| Formula | Theory | Remark | Density [g/cm3] | Young's modulus [GPa] | Average number of nearest neighbors per cation | avg. bond length [Å] | Formation energy per atom [eV atom⁻¹] |
|---|---|---|---|---|---|---|---|
| amorphous Hf67Al33 oxide | r²SCAN+rVV10 | a learned potential made the glass | 7.793 | 152.087 | 5.824 | 2.026 | -3.571 |